DFT results

rock-salt GaN [Fm-3m], -3% biaxial strain in the (111) plane / HSE / cell length a 4.140 Å / ρ 7.846 g/cm^3 / mean NN distance 2.070 Å / d_min(Ga–first shell) 2.070 Å / maximum first-shell bond length around gallium 2.070 Å / out-of-plane strain ε_⊥ for the (111) orientation 1.029 % [experimental value: unstrained GaN (wurtzite, P63mc): density 6.15 g/cm³ (300 K)]
Si₅C [No. 156], at 4 GPa / MEAM (force field) / cell volume per atom 16.3 Å^3/atom